{"formula": "cubic scandia", "case": "point defect Co_Sc, on the 8a site with 6 O neighbours at a mean 2.12 Å", "xc": "r²SCAN", "Bader charge of the Co atom (defect charge +2) [e]": 1.80, "Bader charge of the Co atom (defect charge +1) [e]": 1.70, "Bader charge of the Co atom (defect charge -1) [e]": 1.37, "Bader charge of the Co atom (defect charge -2) [e]": 0.90}
{"formula": "ordered Ga0.25Al0.75P", "sg": "P-43m, no. 215", "case": "point defect Co_Ga, an ordered alloy", "xc": "r²SCAN", "remark": "this charge state isn't settled", "Bader charge of the Co atom (defect charge 0) [e]": 0.55}
{"formula": "B-tantala", "sg": "C2/c, no. 15", "case": "point defect Co_Ta", "xc": "r²SCAN", "remark": "this charge state isn't settled", "Bader charge of the Co atom (defect charge +3) [e]": 1.77, "Bader charge of the Co atom (defect charge -1) [e]": 1.85, "Bader charge of the Co atom (defect charge -2) [e]": 1.73, "Bader charge of the Co atom (defect charge -4) [e]": 1.29}
{"formula": "rutile (titanium dioxide)", "case": "point defect Co_Ti", "xc": "r²SCAN", "Bader charge of the Co atom (defect charge +1) [e]": 1.78, "Bader charge of the Co atom (defect charge 0) [e]": 1.73, "Bader charge of the Co atom (defect charge -1) [e]": 1.56, "Bader charge of the Co atom (defect charge -2) [e]": 1.47, "Bader charge of the Co atom (defect charge -3) [e]": 1.26}
{"formula": "monoclinic arsenic selenide", "sg": "P2_1/c, no. 14", "case": "point defect Co_i", "xc": "r²SCAN+rVV10", "remark": "this charge state isn't settled", "Bader charge of the Co atom (defect charge +2) [e]": 0.65}